Calculated properties

formula  symmetry  system  theory  mean Zr–Si NN distance [angstrom]  mean Zr–Ir NN distance [angstrom]  average Si–Si nearest-neighbor distance [angstrom]  mean Si–Ir NN distance [angstrom]  average Ir–Ir nearest-neighbor distance [angstrom]
Zr2Si0.25Ir0.75  I4/mcm, no. 140  random substitutional alloy  r2SCAN  2.81  2.82  2.81  2.74  2.83